Within HSE06, Mn_Mo + H adatom pair in a suspended 2H-MoTe2 monolayer (remark: the same atoms are lower as another defect; such sites, shapes and spins missed their lab check) is found to have a distance from the H atom to its nearest neighbour, Te (charge -1) of 1.69 Å, a height of the H atom above the sheet's outer atomic plane (charge -1) of 1.35 Å, a Bader charge of the H atom (charge -1) of -0.25 e, a distance from the Mn atom to its nearest neighbour, Te (charge -2) of 2.62 Å, a Bader charge of the Mn atom (charge -2) of 0.86 e and a distance from the H atom to its nearest neighbour, Te (charge -2) of 1.70 Å.